Calculations on CaSrBa2Se3S (C2/m, #12) (C2/m-ordered, unlike-pair fraction 50%) with DFT-r2SCAN yield an electron band mass of 0.42 m_e.

With DFT-r2SCAN, we obtain for cobalt monoboride (CoB) (Pnma, #62) (+1.5% isotropic strain within the (100) plane) a near-Fermi-level density of states (DOS, window half-width ≈ 0.2 eV) of 0.165 states/eV per atom, a ΔE vs. the undeformed cell of 5.402 meV/atom and a mean in-plane stress σ_∥ (positive = tensile) of 7.849 GPa.